crystal, case, method, remark, tensile surface stress along the 3.19 Å in-plane lattice vector (compression negative) [N/m], diagonal component of the surface stress tensor perpendicular to the 3.19 Å lattice vector (tension taken as positive) [N/m], magnitude of the shear component of the surface stress along the 3.19 Å axis [N/m]
free-standing (100) film of 4 cation layers cut from body-centred tetragonal (P42/mnm) GaN, "hkl relative to a 5.5 Å × 5.5 Å × 3.2 Å cell, unpassivated", r2SCAN+rVV10, not checked against measurements, -1.34, -1.39, 0.00